Simulation summary

Task: estimate the MACE-MPA-0 (machine-learned potential) result for trigonal Ta3W4Mo2 (P-3m1).
Answer: modulus of rigidity (Hill average) 112.1 GPa, polycrystalline Young's modulus (Hill) 301.0 GPa, second-order elastic constant C11 457.9 GPa, second-order elastic constant C12 234.3 GPa, second-order elastic constant C13 255.7 GPa and second-order elastic constant C33 453.7 GPa

Task: estimate the PET-OMat-S (machine-learned potential) result for monoclinic SrYCuSe3 (P2_1/m).
Answer: heat of formation -1.55 eV atom⁻¹

Q: What does SG4 give for the (001) facet of monoclinic Ti2GeO6 (C2/c) (film 10.1 angstroms in thickness)?
A: The ionisation energy is 7.32 eV.

Q: What does M08-HX give for neutral At_Te in tetragonal Rb2TeAt6 (I4/m) (supercell size: 36 atoms)?
A: The computed E_gap (HOMO-LUMO) is 2.413 eV, the total magnetization of the cell is 1 μ_B and the maximum local spin moment is 0.383 μ_B.